r2SCAN gives C11H9NO2 (P-1, no. 2) a r²SCAN bandgap excluding SOC of 1.85 eV.
r2SCAN gives Rb2NaInBr6 (I4/m, no. 87) a r²SCAN bandgap excluding SOC of 2.89 eV.
r2SCAN gives C16H10O2S (P-1, no. 2) a r²SCAN bandgap excluding SOC of 1.67 eV.
r2SCAN gives C10H16BrN3 (Cc, no. 9) a r²SCAN bandgap excluding SOC of 4.80 eV.